DFT results

compound  symmetry  method  result
Sn4W7S14Cl8  P3  HSE  calculated E$_g$ (direct) 2.29 eV; calculated band gap with SOC 2.00 eV
RbBiO$_2$  Pbcm, orthorhombic  HSE  calculated E$_g$ (direct) 3.78 eV